DFT results

We ran a mean-field microkinetic model on optB88-vdW//rev-vdW-DF2 (worse than guessing on published processes) on AB-type thermal ALD of Rh on Rh(211) (A = CpRh(CO)2, B = HCOOH) (doses: 10 Pa for 2 s then 100 Pa for 10 s, with 5 s purges) (remark: this model missed its lab check; every site acts as a step edge in the model; the precursor already loosens a ligand as it lands; the model has no sink for the precursor's carbon, so any that stays limits growth; no growth of Rh, with solid C favoured; that may be false, as this functional puts deposition too far uphill) and found that its net Rh GPC at 100 °C is 0.00 atoms/nm² and its net Rh GPC at 200 °C is 0.00 atoms/nm². We ran a mean-field microkinetic model on optB88-vdW//rev-vdW-DF2 (worse than guessing on published processes) on thermal ALD of RhSi on Si-terminated MnP-type RhSi(011) (axes b < a < c) from Rh(C2H4)2Cp, then SiHCl3, then H2 (doses: 10 Pa for 2 s then 100 Pa for 10 s then 100 Pa for 10 s, with 5 s purges) (remark: this model missed its lab check; the model has no sink for the precursor's carbon, so any that stays limits growth; some by-products' volatility is assumed; self-limited growth, off the film's composition; the amount may depend on the film's assumed reach) and found that its net Rh GPC at 300 °C is 1.6 atoms/nm² and its net Si GPC at 300 °C is 0.86 atoms/nm².